Simulation summary

With PET-MAD, we obtain for BeY₂SrO₅ (I4/mcm) (temperature: 2400) an average linear CTE (300–2400 K, MD with a universal MLIP) of 17.6 10⁻⁶/K and an α_max − α_min among the a, b and c axes (300 K to 2400 K, uMLIP-MD) of 2.2 10⁻⁶/K.